AlGeO3 [P-31m], temperature: 300, mass of: Al, mass: 69.7 by Boltzmann equation in r2SCAN, with Al's mass set to 69.7 → off-diagonal share of the phonon thermal conductivity at 300 K from r2SCAN Boltzmann transport with one atomic species assigned a different mass 1.00 %, relative weight of four-phonon processes in the scattering of heat-conducting phonons at 300 K after changing the mass of one atomic species (r2SCAN Boltzmann transport) 2.0 %, mean free path Λ_50 at which the normalized cumulative κ_lat reaches 0.5 (r²SCAN BTE, one element's mass modified, T = 300 K) 233.4 nm, κ_ph,a (300 K, r2SCAN BTE, modified mass for one atomic species) 47.36 W/(m·K), phonon thermal conductivity along the b axis at T = 300 K from r²SCAN Boltzmann transport calculations with the mass of one atomic species modified 47.36 W/(m·K), c-axis lattice thermal conductivity at 300 K from the Boltzmann transport equation in r2SCAN with the atomic mass of one element altered 26.03 W/(m·K)
Ga2O3 (gallia) [Pbcn], temperature: 300, grain: 20, mass of: Ga, mass: 102.9 by Boltzmann equation in r2SCAN, with Ga's mass set to 102.9 → off-diagonal share of the phonon thermal conductivity at 300 K from r2SCAN Boltzmann transport with one atomic species assigned a different mass 7.00 %, relative weight of four-phonon processes in the scattering of heat-conducting phonons at 300 K after changing the mass of one atomic species (r2SCAN Boltzmann transport) 4.0 %, mean free path Λ_50 at which the normalized cumulative κ_lat reaches 0.5 (r²SCAN BTE, one element's mass modified, T = 300 K) 39.7 nm, κ_ph,a (300 K, r2SCAN BTE, modified mass for one atomic species) 8.76 W/(m·K), phonon thermal conductivity along the b axis at T = 300 K from r²SCAN Boltzmann transport calculations with the mass of one atomic species modified 9.53 W/(m·K), c-axis lattice thermal conductivity at 300 K from the Boltzmann transport equation in r2SCAN with the atomic mass of one element altered 8.42 W/(m·K)
chalcopyrite BeGeAs2, temperature: 300, mass of: Be, mass: 112.4 by Boltzmann equation in r2SCAN, with Be's mass set to 112.4 → off-diagonal share of the phonon thermal conductivity at 300 K from r2SCAN Boltzmann transport with one atomic species assigned a different mass 0.76 %, relative weight of four-phonon processes in the scattering of heat-conducting phonons at 300 K after changing the mass of one atomic species (r2SCAN Boltzmann transport) 6.6 %, mean free path Λ_50 at which the normalized cumulative κ_lat reaches 0.5 (r²SCAN BTE, one element's mass modified, T = 300 K) 434.7 nm, κ_ph,a (300 K, r2SCAN BTE, modified mass for one atomic species) 27.78 W/(m·K), phonon thermal conductivity along the b axis at T = 300 K from r²SCAN Boltzmann transport calculations with the mass of one atomic species modified 27.78 W/(m·K), c-axis lattice thermal conductivity at 300 K from the Boltzmann transport equation in r2SCAN with the atomic mass of one element altered 26.90 W/(m·K)
KIrSe2 [R-3m], temperature: 300, mass of: K, mass: 133.0 by Boltzmann equation in r2SCAN, with K's mass set to 133 → off-diagonal share of the phonon thermal conductivity at 300 K from r2SCAN Boltzmann transport with one atomic species assigned a different mass 0.96 %, relative weight of four-phonon processes in the scattering of heat-conducting phonons at 300 K after changing the mass of one atomic species (r2SCAN Boltzmann transport) 19.9 %, mean free path Λ_50 at which the normalized cumulative κ_lat reaches 0.5 (r²SCAN BTE, one element's mass modified, T = 300 K) 16.8 nm, κ_ph,a (300 K, r2SCAN BTE, modified mass for one atomic species) 7.60 W/(m·K), phonon thermal conductivity along the b axis at T = 300 K from r²SCAN Boltzmann transport calculations with the mass of one atomic species modified 7.60 W/(m·K), c-axis lattice thermal conductivity at 300 K from the Boltzmann transport equation in r2SCAN with the atomic mass of one element altered 1.89 W/(m·K)
Mg2ScSbO6 [R3], temperature: 300, mass of: Sb, mass: 45.0 by Boltzmann equation in r2SCAN, with Sb's mass set to 45 → off-diagonal share of the phonon thermal conductivity at 300 K from r2SCAN Boltzmann transport with one atomic species assigned a different mass 2.70 %, relative weight of four-phonon processes in the scattering of heat-conducting phonons at 300 K after changing the mass of one atomic species (r2SCAN Boltzmann transport) 3.7 %, mean free path Λ_50 at which the normalized cumulative κ_lat reaches 0.5 (r²SCAN BTE, one element's mass modified, T = 300 K) 42.0 nm, κ_ph,a (300 K, r2SCAN BTE, modified mass for one atomic species) 13.23 W/(m·K), phonon thermal conductivity along the b axis at T = 300 K from r²SCAN Boltzmann transport calculations with the mass of one atomic species modified 13.23 W/(m·K), c-axis lattice thermal conductivity at 300 K from the Boltzmann transport equation in r2SCAN with the atomic mass of one element altered 12.96 W/(m·K)
Al4TiO8 [C2/m], temperature: 300, mass of: Ti, mass: 12.0 by Boltzmann equation in r2SCAN, with Ti's mass set to 12 → off-diagonal share of the phonon thermal conductivity at 300 K from r2SCAN Boltzmann transport with one atomic species assigned a different mass 2.94 %, relative weight of four-phonon processes in the scattering of heat-conducting phonons at 300 K after changing the mass of one atomic species (r2SCAN Boltzmann transport) 4.5 %, mean free path Λ_50 at which the normalized cumulative κ_lat reaches 0.5 (r²SCAN BTE, one element's mass modified, T = 300 K) 38.7 nm, κ_ph,a (300 K, r2SCAN BTE, modified mass for one atomic species) 15.11 W/(m·K), phonon thermal conductivity along the b axis at T = 300 K from r²SCAN Boltzmann transport calculations with the mass of one atomic species modified 37.74 W/(m·K), c-axis lattice thermal conductivity at 300 K from the Boltzmann transport equation in r2SCAN with the atomic mass of one element altered 18.27 W/(m·K)
Mg2InPN4 [Pmn21], temperature: 300, mass of: In, mass: 24.3 by Boltzmann equation in r2SCAN, with In's mass set to 24.3 → off-diagonal share of the phonon thermal conductivity at 300 K from r2SCAN Boltzmann transport with one atomic species assigned a different mass 0.67 %, relative weight of four-phonon processes in the scattering of heat-conducting phonons at 300 K after changing the mass of one atomic species (r2SCAN Boltzmann transport) 2.2 %, mean free path Λ_50 at which the normalized cumulative κ_lat reaches 0.5 (r²SCAN BTE, one element's mass modified, T = 300 K) 145.5 nm, κ_ph,a (300 K, r2SCAN BTE, modified mass for one atomic species) 48.94 W/(m·K), phonon thermal conductivity along the b axis at T = 300 K from r²SCAN Boltzmann transport calculations with the mass of one atomic species modified 36.84 W/(m·K), c-axis lattice thermal conductivity at 300 K from the Boltzmann transport equation in r2SCAN with the atomic mass of one element altered 53.53 W/(m·K)
HgCdSeS [R3m], temperature: 300, mass of: Hg, mass: 65.4 by Boltzmann equation in r2SCAN, with Hg's mass set to 65.4 → off-diagonal share of the phonon thermal conductivity at 300 K from r2SCAN Boltzmann transport with one atomic species assigned a different mass 6.44 %, relative weight of four-phonon processes in the scattering of heat-conducting phonons at 300 K after changing the mass of one atomic species (r2SCAN Boltzmann transport) 49.0 %, mean free path Λ_50 at which the normalized cumulative κ_lat reaches 0.5 (r²SCAN BTE, one element's mass modified, T = 300 K) 40.9 nm, κ_ph,a (300 K, r2SCAN BTE, modified mass for one atomic species) 1.89 W/(m·K), phonon thermal conductivity along the b axis at T = 300 K from r²SCAN Boltzmann transport calculations with the mass of one atomic species modified 1.89 W/(m·K), c-axis lattice thermal conductivity at 300 K from the Boltzmann transport equation in r2SCAN with the atomic mass of one element altered 1.89 W/(m·K)
Cu2ZnSiTe4 [I-4], temperature: 300, mass of: Cu, mass: 107.9 by Boltzmann equation in r2SCAN+rVV10, with Cu's mass set to 107.9 → off-diagonal share of the phonon thermal conductivity at 300 K from r2SCAN Boltzmann transport with one atomic species assigned a different mass 1.23 %, relative weight of four-phonon processes in the scattering of heat-conducting phonons at 300 K after changing the mass of one atomic species (r2SCAN Boltzmann transport) 11.8 %, mean free path Λ_50 at which the normalized cumulative κ_lat reaches 0.5 (r²SCAN BTE, one element's mass modified, T = 300 K) 212.0 nm, κ_ph,a (300 K, r2SCAN BTE, modified mass for one atomic species) 5.78 W/(m·K), phonon thermal conductivity along the b axis at T = 300 K from r²SCAN Boltzmann transport calculations with the mass of one atomic species modified 5.78 W/(m·K), c-axis lattice thermal conductivity at 300 K from the Boltzmann transport equation in r2SCAN with the atomic mass of one element altered 5.74 W/(m·K)
CaBi2Se4 [R-3m], temperature: 300, mass of: Bi, mass: 121.8 by Boltzmann equation in r2SCAN+rVV10, with Bi's mass set to 121.8 → off-diagonal share of the phonon thermal conductivity at 300 K from r2SCAN Boltzmann transport with one atomic species assigned a different mass 5.06 %, relative weight of four-phonon processes in the scattering of heat-conducting phonons at 300 K after changing the mass of one atomic species (r2SCAN Boltzmann transport) 8.2 %, mean free path Λ_50 at which the normalized cumulative κ_lat reaches 0.5 (r²SCAN BTE, one element's mass modified, T = 300 K) 22.4 nm, κ_ph,a (300 K, r2SCAN BTE, modified mass for one atomic species) 3.66 W/(m·K), phonon thermal conductivity along the b axis at T = 300 K from r²SCAN Boltzmann transport calculations with the mass of one atomic species modified 3.66 W/(m·K), c-axis lattice thermal conductivity at 300 K from the Boltzmann transport equation in r2SCAN with the atomic mass of one element altered 0.98 W/(m·K)
Zn3TeS2 [Cc], temperature: 300, mass of: Te, mass: 32.1 by Boltzmann equation in r2SCAN, with Te's mass set to 32.1 → off-diagonal share of the phonon thermal conductivity at 300 K from r2SCAN Boltzmann transport with one atomic species assigned a different mass 1.67 %, relative weight of four-phonon processes in the scattering of heat-conducting phonons at 300 K after changing the mass of one atomic species (r2SCAN Boltzmann transport) 16.3 %, mean free path Λ_50 at which the normalized cumulative κ_lat reaches 0.5 (r²SCAN BTE, one element's mass modified, T = 300 K) 254.4 nm, κ_ph,a (300 K, r2SCAN BTE, modified mass for one atomic species) 19.89 W/(m·K), phonon thermal conductivity along the b axis at T = 300 K from r²SCAN Boltzmann transport calculations with the mass of one atomic species modified 18.15 W/(m·K), c-axis lattice thermal conductivity at 300 K from the Boltzmann transport equation in r2SCAN with the atomic mass of one element altered 18.39 W/(m·K)
CuHg2AlTe4 [I-4], temperature: 300, mass of: Hg, mass: 112.4 by Boltzmann equation in r2SCAN, with Hg's mass set to 112.4 → off-diagonal share of the phonon thermal conductivity at 300 K from r2SCAN Boltzmann transport with one atomic species assigned a different mass 5.38 %, relative weight of four-phonon processes in the scattering of heat-conducting phonons at 300 K after changing the mass of one atomic species (r2SCAN Boltzmann transport) 28.2 %, mean free path Λ_50 at which the normalized cumulative κ_lat reaches 0.5 (r²SCAN BTE, one element's mass modified, T = 300 K) 95.2 nm, κ_ph,a (300 K, r2SCAN BTE, modified mass for one atomic species) 1.56 W/(m·K), phonon thermal conductivity along the b axis at T = 300 K from r²SCAN Boltzmann transport calculations with the mass of one atomic species modified 1.56 W/(m·K), c-axis lattice thermal conductivity at 300 K from the Boltzmann transport equation in r2SCAN with the atomic mass of one element altered 1.75 W/(m·K)
Ca3(BO3)P [P63/mmc], temperature: 300, mass of: Ca, mass: 87.6 by Boltzmann equation in r2SCAN+rVV10, with Ca's mass set to 87.6 → off-diagonal share of the phonon thermal conductivity at 300 K from r2SCAN Boltzmann transport with one atomic species assigned a different mass 7.22 %, relative weight of four-phonon processes in the scattering of heat-conducting phonons at 300 K after changing the mass of one atomic species (r2SCAN Boltzmann transport) 7.9 %, mean free path Λ_50 at which the normalized cumulative κ_lat reaches 0.5 (r²SCAN BTE, one element's mass modified, T = 300 K) 29.8 nm, κ_ph,a (300 K, r2SCAN BTE, modified mass for one atomic species) 2.71 W/(m·K), phonon thermal conductivity along the b axis at T = 300 K from r²SCAN Boltzmann transport calculations with the mass of one atomic species modified 2.71 W/(m·K), c-axis lattice thermal conductivity at 300 K from the Boltzmann transport equation in r2SCAN with the atomic mass of one element altered 3.29 W/(m·K)
CdI2-type hafnium disulphide, temperature: 300, mass of: S, mass: 154.5 by Boltzmann equation in r2SCAN+rVV10, with S's mass set to 154.5 → off-diagonal share of the phonon thermal conductivity at 300 K from r2SCAN Boltzmann transport with one atomic species assigned a different mass 0.00 %, relative weight of four-phonon processes in the scattering of heat-conducting phonons at 300 K after changing the mass of one atomic species (r2SCAN Boltzmann transport) 7.0 %, mean free path Λ_50 at which the normalized cumulative κ_lat reaches 0.5 (r²SCAN BTE, one element's mass modified, T = 300 K) 64.8 nm, κ_ph,a (300 K, r2SCAN BTE, modified mass for one atomic species) 13.09 W/(m·K), phonon thermal conductivity along the b axis at T = 300 K from r²SCAN Boltzmann transport calculations with the mass of one atomic species modified 13.09 W/(m·K), c-axis lattice thermal conductivity at 300 K from the Boltzmann transport equation in r2SCAN with the atomic mass of one element altered 2.06 W/(m·K)
zinc aluminate spinel [Fd-3m], temperature: 300, mass of: Zn, mass: 38.0 by Boltzmann equation in r2SCAN, with Zn's mass set to 38 → off-diagonal share of the phonon thermal conductivity at 300 K from r2SCAN Boltzmann transport with one atomic species assigned a different mass 3.10 %, relative weight of four-phonon processes in the scattering of heat-conducting phonons at 300 K after changing the mass of one atomic species (r2SCAN Boltzmann transport) 2.7 %, mean free path Λ_50 at which the normalized cumulative κ_lat reaches 0.5 (r²SCAN BTE, one element's mass modified, T = 300 K) 116.3 nm, κ_ph,a (300 K, r2SCAN BTE, modified mass for one atomic species) 34.58 W/(m·K), phonon thermal conductivity along the b axis at T = 300 K from r²SCAN Boltzmann transport calculations with the mass of one atomic species modified 34.58 W/(m·K), c-axis lattice thermal conductivity at 300 K from the Boltzmann transport equation in r2SCAN with the atomic mass of one element altered 34.58 W/(m·K)
SrNb2O4 [Pbcm], temperature: 300, mass of: Sr, mass: 26.0 by Boltzmann equation in r2SCAN, with Sr's mass set to 26 → off-diagonal share of the phonon thermal conductivity at 300 K from r2SCAN Boltzmann transport with one atomic species assigned a different mass 1.12 %, relative weight of four-phonon processes in the scattering of heat-conducting phonons at 300 K after changing the mass of one atomic species (r2SCAN Boltzmann transport) 1.8 %, mean free path Λ_50 at which the normalized cumulative κ_lat reaches 0.5 (r²SCAN BTE, one element's mass modified, T = 300 K) 71.7 nm, κ_ph,a (300 K, r2SCAN BTE, modified mass for one atomic species) 39.78 W/(m·K), phonon thermal conductivity along the b axis at T = 300 K from r²SCAN Boltzmann transport calculations with the mass of one atomic species modified 11.13 W/(m·K), c-axis lattice thermal conductivity at 300 K from the Boltzmann transport equation in r2SCAN with the atomic mass of one element altered 38.09 W/(m·K)
RuSi2 [Cmce], temperature: 300, mass of: Ru, mass: 55.8 by Boltzmann equation in r2SCAN, with Ru's mass set to 55.8 → off-diagonal share of the phonon thermal conductivity at 300 K from r2SCAN Boltzmann transport with one atomic species assigned a different mass 2.76 %, relative weight of four-phonon processes in the scattering of heat-conducting phonons at 300 K after changing the mass of one atomic species (r2SCAN Boltzmann transport) 2.6 %, mean free path Λ_50 at which the normalized cumulative κ_lat reaches 0.5 (r²SCAN BTE, one element's mass modified, T = 300 K) 53.5 nm, κ_ph,a (300 K, r2SCAN BTE, modified mass for one atomic species) 23.40 W/(m·K), phonon thermal conductivity along the b axis at T = 300 K from r²SCAN Boltzmann transport calculations with the mass of one atomic species modified 25.36 W/(m·K), c-axis lattice thermal conductivity at 300 K from the Boltzmann transport equation in r2SCAN with the atomic mass of one element altered 24.11 W/(m·K)
BaTa2O3(PO4)2 [R-3c], temperature: 300, mass of: Ta, mass: 92.9 by Boltzmann equation in r2SCAN, with Ta's mass set to 92.9 → off-diagonal share of the phonon thermal conductivity at 300 K from r2SCAN Boltzmann transport with one atomic species assigned a different mass 25.49 %, relative weight of four-phonon processes in the scattering of heat-conducting phonons at 300 K after changing the mass of one atomic species (r2SCAN Boltzmann transport) 14.8 %, mean free path Λ_50 at which the normalized cumulative κ_lat reaches 0.5 (r²SCAN BTE, one element's mass modified, T = 300 K) 5.0 nm, κ_ph,a (300 K, r2SCAN BTE, modified mass for one atomic species) 2.00 W/(m·K), phonon thermal conductivity along the b axis at T = 300 K from r²SCAN Boltzmann transport calculations with the mass of one atomic species modified 2.00 W/(m·K), c-axis lattice thermal conductivity at 300 K from the Boltzmann transport equation in r2SCAN with the atomic mass of one element altered 1.31 W/(m·K)
AuGeAs [C2], temperature: 300, grain: 20, mass of: Au, mass: 74.0 by Boltzmann equation in r2SCAN+rVV10, with Au's mass set to 74 → off-diagonal share of the phonon thermal conductivity at 300 K from r2SCAN Boltzmann transport with one atomic species assigned a different mass 0.30 %, relative weight of four-phonon processes in the scattering of heat-conducting phonons at 300 K after changing the mass of one atomic species (r2SCAN Boltzmann transport) 6.4 %, mean free path Λ_50 at which the normalized cumulative κ_lat reaches 0.5 (r²SCAN BTE, one element's mass modified, T = 300 K) 124.8 nm, κ_ph,a (300 K, r2SCAN BTE, modified mass for one atomic species) 15.16 W/(m·K), phonon thermal conductivity along the b axis at T = 300 K from r²SCAN Boltzmann transport calculations with the mass of one atomic species modified 27.57 W/(m·K), c-axis lattice thermal conductivity at 300 K from the Boltzmann transport equation in r2SCAN with the atomic mass of one element altered 29.58 W/(m·K)
AgInSnSe4 [I-4], temperature: 300, grain: 20, mass of: Ag, mass: 63.5 by Boltzmann equation in r2SCAN+rVV10, with Ag's mass set to 63.5 → off-diagonal share of the phonon thermal conductivity at 300 K from r2SCAN Boltzmann transport with one atomic species assigned a different mass 2.92 %, relative weight of four-phonon processes in the scattering of heat-conducting phonons at 300 K after changing the mass of one atomic species (r2SCAN Boltzmann transport) 20.5 %, mean free path Λ_50 at which the normalized cumulative κ_lat reaches 0.5 (r²SCAN BTE, one element's mass modified, T = 300 K) 49.2 nm, κ_ph,a (300 K, r2SCAN BTE, modified mass for one atomic species) 1.75 W/(m·K), phonon thermal conductivity along the b axis at T = 300 K from r²SCAN Boltzmann transport calculations with the mass of one atomic species modified 1.75 W/(m·K), c-axis lattice thermal conductivity at 300 K from the Boltzmann transport equation in r2SCAN with the atomic mass of one element altered 2.52 W/(m·K)
ZnIn2SnP4 [I-42m], temperature: 300, mass of: P, mass: 75.0 by Boltzmann equation in r2SCAN+rVV10, with P's mass set to 75 → off-diagonal share of the phonon thermal conductivity at 300 K from r2SCAN Boltzmann transport with one atomic species assigned a different mass 0.67 %, relative weight of four-phonon processes in the scattering of heat-conducting phonons at 300 K after changing the mass of one atomic species (r2SCAN Boltzmann transport) 10.6 %, mean free path Λ_50 at which the normalized cumulative κ_lat reaches 0.5 (r²SCAN BTE, one element's mass modified, T = 300 K) 331.2 nm, κ_ph,a (300 K, r2SCAN BTE, modified mass for one atomic species) 22.07 W/(m·K), phonon thermal conductivity along the b axis at T = 300 K from r²SCAN Boltzmann transport calculations with the mass of one atomic species modified 22.07 W/(m·K), c-axis lattice thermal conductivity at 300 K from the Boltzmann transport equation in r2SCAN with the atomic mass of one element altered 22.21 W/(m·K)
Ruddlesden–Popper Ba3Zr2O7, temperature: 300, mass of: Zr, mass: 178.5 by Boltzmann equation in r2SCAN, with Zr's mass set to 178.5 → off-diagonal share of the phonon thermal conductivity at 300 K from r2SCAN Boltzmann transport with one atomic species assigned a different mass 14.29 %, relative weight of four-phonon processes in the scattering of heat-conducting phonons at 300 K after changing the mass of one atomic species (r2SCAN Boltzmann transport) 19.2 %, mean free path Λ_50 at which the normalized cumulative κ_lat reaches 0.5 (r²SCAN BTE, one element's mass modified, T = 300 K) 9.2 nm, κ_ph,a (300 K, r2SCAN BTE, modified mass for one atomic species) 3.67 W/(m·K), phonon thermal conductivity along the b axis at T = 300 K from r²SCAN Boltzmann transport calculations with the mass of one atomic species modified 3.67 W/(m·K), c-axis lattice thermal conductivity at 300 K from the Boltzmann transport equation in r2SCAN with the atomic mass of one element altered 2.01 W/(m·K)
chalcopyrite magnesium silicon arsenide, temperature: 300, mass of: Mg, mass: 112.4 by Boltzmann equation in r2SCAN, with Mg's mass set to 112.4 → off-diagonal share of the phonon thermal conductivity at 300 K from r2SCAN Boltzmann transport with one atomic species assigned a different mass 0.96 %, relative weight of four-phonon processes in the scattering of heat-conducting phonons at 300 K after changing the mass of one atomic species (r2SCAN Boltzmann transport) 8.4 %, mean free path Λ_50 at which the normalized cumulative κ_lat reaches 0.5 (r²SCAN BTE, one element's mass modified, T = 300 K) 253.6 nm, κ_ph,a (300 K, r2SCAN BTE, modified mass for one atomic species) 10.78 W/(m·K), phonon thermal conductivity along the b axis at T = 300 K from r²SCAN Boltzmann transport calculations with the mass of one atomic species modified 10.78 W/(m·K), c-axis lattice thermal conductivity at 300 K from the Boltzmann transport equation in r2SCAN with the atomic mass of one element altered 9.62 W/(m·K)
CuAlSnSe4 [I-4], temperature: 300, mass of: Cu, mass: 160.0 by Boltzmann equation in r2SCAN+rVV10, with Cu's mass set to 160 → off-diagonal share of the phonon thermal conductivity at 300 K from r2SCAN Boltzmann transport with one atomic species assigned a different mass 1.30 %, relative weight of four-phonon processes in the scattering of heat-conducting phonons at 300 K after changing the mass of one atomic species (r2SCAN Boltzmann transport) 12.0 %, mean free path Λ_50 at which the normalized cumulative κ_lat reaches 0.5 (r²SCAN BTE, one element's mass modified, T = 300 K) 161.3 nm, κ_ph,a (300 K, r2SCAN BTE, modified mass for one atomic species) 3.67 W/(m·K), phonon thermal conductivity along the b axis at T = 300 K from r²SCAN Boltzmann transport calculations with the mass of one atomic species modified 3.67 W/(m·K), c-axis lattice thermal conductivity at 300 K from the Boltzmann transport equation in r2SCAN with the atomic mass of one element altered 4.04 W/(m·K)